Computed values

Q: What does a photodiode's simulation (drift-diffusion, with HSE06's gap and AMSET on r2SCAN's bands) give for Hf3GeO8 (I-42m) (remark: for evenly absorbed light, since the calculation absorbs none)?
A: The J_sat is 1188.3 A/cm².

Task: estimate the r²SCAN result for CdAlBiTe (Pca21, orthorhombic).
Answer: magnetization M 0.00 Bohr magnetons per atom